Formula  System  Theory  Mean transverse strain [%]
2H-tungsten(IV) sulfide  -0.75% uniaxial strain along [11-20]  r²SCAN+D3(BJ)  0.137